Simulation summary

Formula & Case & Functional & Result \\
\hline
initially clean Mo(110) surface with H at a coverage of 14.3 × 10¹⁴ cm⁻² & recoil ejection of H from the surface, kick along the outward normal to the H atom, which has 3 H-Mo bonds to the surface and is outermost, 0.84 nm² cell at 0 K, one trajectory after a recoil of 3.303 eV & r2SCAN molecular dynamics & kinetic energy of the hydrogen atom's motion normal to the surface at 2.2 fs into the trajectory 2.76 eV; kinetic energy of the hydrogen atom's motion normal to the surface at 4.77 fs into the trajectory 1.69 eV; kinetic energy of the hydrogen atom's motion normal to the surface at 8.28 fs into the trajectory 0.71 eV; kinetic energy of the hydrogen atom's motion normal to the surface at 12.55 fs into the trajectory 0.36 eV; kinetic energy of the hydrogen atom's motion normal to the surface at 21.03 fs into the trajectory 0.17 eV \\
surface obtained by adding 3.4 HCl units per nm² to clean Si(100) with p(2×2) dimer buckling & recoil ejection of H from the surface, kick along the outward normal to the H atom, which has 1 H-Si bond to the surface and lies 0.52 Å below the highest atom, 1.18 nm² cell at 0 K, one trajectory after a recoil of 3.722 eV & r2SCAN molecular dynamics & kinetic energy of the hydrogen atom's motion normal to the surface at 2.13 fs into the trajectory 2.61 eV; kinetic energy of the hydrogen atom's motion normal to the surface at 4.94 fs into the trajectory 1.17 eV; kinetic energy of the hydrogen atom's motion normal to the surface at 9.17 fs into the trajectory 0.50 eV; kinetic energy of the hydrogen atom's motion normal to the surface at 15.22 fs into the trajectory 0.24 eV \\